Computed values

Q: What does r2SCAN+rVV10 give for a surface W atom (bonded to 10 W, and to Zn of the adsorbate; level with the adsorbate-free surface's top heavy atom; one of 3 alike) beside reacted ZnEt2 (split into C2H5Zn (on W) and C2H5 (on W)) on W(110) (clean surface) (at a coverage of 0.88/nm²) (remark: other products may be lower)?
A: The shortest W–W bond is 2.67 angstrom, the longest W–W bond length is 3.19 angstrom and the d(W–Zn_ads) is 2.71 angstrom.